Simulation summary

| Crystal | System | Functional | Remark | Energy of the parent bulk crystal relative to the bulk monoclinic (P21/c) phase [meV per cation] |
|---|---|---|---|---|
| Pca2_1 HfO2 (100) slab in vacuum (6 cation layers) | top and bottom surfaces each with 2 adsorbed NH3 per 25 Å² cell, polar direction c | PBEsol on r²SCAN+rVV10 geometries | not checked against measurements | 60.0 |
| a free-standing (110) film of 12 cation layers cut from cubic (Fm-3m) ZrO2 | bare, held to its symmetry | one-shot HSE06 on r²SCAN+rVV10 orbitals and geometries | not checked against measurements | 174.4 |